DFT results

r2SCAN+rVV10 with HSE06 band edges run on P4/mmm K2PdCl4(201) on F-43m InP(110) finished: VBO (film relative to the substrate) = -2.33 eV, CBO (film relative to the substrate) = -0.668 eV
r2SCAN+rVV10 run on cubic SiGe(110) covered by tetragonal SrWO4(001) finished: W_sep = 0.821 J/m², shortest interatomic distance across the interface = 1.75 angstrom, interface dipole = -1.27 eV
r2SCAN+rVV10 run on tetragonal Ba2CaWO6(110) covered by SnSe(010) [Cmcm] finished: W_sep = 0.902 J/m², shortest interatomic distance across the interface = 2.17 angstrom, interface dipole = 2.15 eV
DFT-r2SCAN run on ZrRh2Si (space group #63) finished: volume = 15.3 Å^3/atom
r2SCAN+rVV10 with HSE06 band edges run on ZrO2(210) (polar orthorhombic hafnia type) covered by Ru(0001) finished: electron injection barrier = 2.35 eV
r2SCAN+rVV10 run on Ti-terminated 312 MAX-type Ti3AlC2(0001) covered by Mg(0001) finished: W_sep = 2.61 J/m², W_ad (capped at 2γ_metal) = 1.33 J/m², contact angle (CA) = 0 degrees, vertical distance across the interface = 2.65 angstrom
r2SCAN+rVV10 run on P-3m1 CaCd2Sb2(10-11) on P42/mnm TiO2(100) finished: W_sep = 0.681 J/m², shortest interatomic distance across the interface = 2.28 angstrom, interface dipole = -1.26 eV
dielectric-dependent PBE0 run on 4H-SiC/a-Zr0.6La0.4O1.8 interface (remark: a learned potential made the glass) finished: computed energy gap of the insulator = 5.53 eV
r2SCAN+rVV10 run on hexagonal RhTe(10-10) covered by hexagonal Mg(10-11) finished: W_sep = 1.60 J/m², shortest interatomic distance across the interface = 2.63 angstrom, Φ(film) − Φ(substrate) = -0.913 eV
r2SCAN+rVV10 with HSE06 band edges run on rhombohedral CaCN2(01-12)/tetragonal HfO2(001) junction finished: VBO (film relative to the substrate) = 1.92 eV, CBO (film relative to the substrate) = 0.468 eV
r2SCAN+rVV10 with HSE06 band edges run on hexagonal WSe2(0001)/tetragonal FeGa3(111) junction finished: VBO (film relative to the substrate) = -0.533 eV, CBO (film relative to the substrate) = -0.0380 eV
r2SCAN+rVV10 run on 1L-MgAl2Se4/1L-PbI2 finished: binding energy E_b = 9.57 meV/Å^2, d_interlayer = 3.67 angstrom, interface dipole = 0.00187 eV
DFT-r2SCAN run on dizirconium silicide (space group #140) finished: net spin moment = 0.00 μ_B/atom
r2SCAN+rVV10 run on tetragonal CoPt(101) covered by cubic Pd(111) finished: W_sep = 4.04 J/m², shortest interatomic distance across the interface = 2.65 angstrom, Φ(film) − Φ(substrate) = 0.291 eV
DFT-r2SCAN run on ErSi on BAs(110) finished: interface energy per unit area = -0.127 J/m²
DFT-r2SCAN run on Co3Cd/a-ZrO2 interface (remark: a learned potential made the glass) finished: vacuum WF of the gate electrode with the dielectric removed = 3.99 eV, rigid work of separation = 0.975 J/m²
DFT-r2SCAN run on PaYBa2O6 (space group #225) finished: shear modulus G = 65 GPa, Young's modulus E = 167 GPa
r2SCAN+rVV10 with HSE06 band edges run on cubic BaO(100)/monoclinic Ba2Bi2O5(100) junction finished: VBO (film relative to the substrate) = 0.285 eV, CBO (film relative to the substrate) = 0.783 eV
r2SCAN+rVV10 run on rhombohedral Al2O3(0001) covered by orthorhombic RuB2(100) finished: shortest interatomic distance across the interface = 1.45 angstrom, interface dipole = 1.07 eV
a dielectric-dependent hybrid + spin-orbit coupling run on PbSn0.25Ti0.75O3/CaHfO3 on SrTiO3(001) finished: VBO (first layer relative to the second layer) = 1.38 eV, computed band gap E_g of the first layer = 2.54 eV, computed band gap E_g of the second layer = 6.71 eV
r2SCAN+rVV10 run on tetragonal HfH2(101) covered by hexagonal MoP(10-11) finished: W_sep = 3.31 J/m², shortest interatomic distance across the interface = 1.90 angstrom, Φ(film) − Φ(substrate) = 0.818 eV
r2SCAN+rVV10 with HSE06 band edges run on Cmcm BaZnOS(110) on F-43m SiC(110) finished: VBO (film relative to the substrate) = -0.0445 eV, CBO (film relative to the substrate) = 1.11 eV
r2SCAN+rVV10 with HSE06 band edges run on P6/mmm TaB2(10-11) on P3121 GaPO4(0001) (remark: this method failed a lab check: a barrier's change between two metals on one substrate) finished: electron injection barrier = 2.93 eV, hole injection barrier = 3.79 eV
r2SCAN with hybrid band edges run on GaN/a-Sc0.6Si0.4O1.46N0.16 interface (remark: a learned potential made the glass) finished: VBO (semiconductor relative to the insulator) = 0.577 eV
r2SCAN+rVV10 run on monoclinic Ca3V2O8(201) covered by cubic Al(111) (remark: this method failed a lab check: work of separation) finished: W_sep = 0.870 J/m²
r2SCAN+rVV10 run on 1L-BiTeBr/1L-CdPSe3 finished: binding energy E_b = 10.6 meV/Å^2, d_interlayer = 3.49 angstrom, interface dipole = 0.0143 eV
r2SCAN+rVV10 run on monoclinic MgV2O6(201) covered by cubic TiN(100) (remark: this method failed a lab check: work of separation) finished: W_sep = 1.19 J/m²
r2SCAN+rVV10 run on cubic SrTe(100) covered by cubic BaSe(100) finished: W_sep = 0.855 J/m², shortest interatomic distance across the interface = 3.22 angstrom, interface dipole = -0.677 eV
r2SCAN+rVV10 run on orthorhombic KO(111) covered by hexagonal LiPd(10-11) finished: shortest interatomic distance across the interface = 1.80 angstrom, interface dipole = 2.08 eV
DFT-r2SCAN run on Ni6WNb (space group #123) finished: shear modulus G = 102 GPa, Young's modulus E = 270 GPa
r2SCAN+rVV10 run on R-3m Bi3Se4(0001) on Fd-3m C(111) finished: shortest interatomic distance across the interface = 1.97 angstrom
r2SCAN+rVV10 run on cubic ThNiSn(100) covered by cubic TiN(100) (remark: this method failed a lab check: work of separation) finished: W_sep = 1.79 J/m²